- Fe6Pd8CoNi in Cmmm: HSE (remark: doubtful: it includes the strain energy of another functional's geometry) ΔH_mix relative to Fe3Pd4Ni (I4/mmm) and Fe3Pd4Co (I4/mmm) -3.328 meV/atom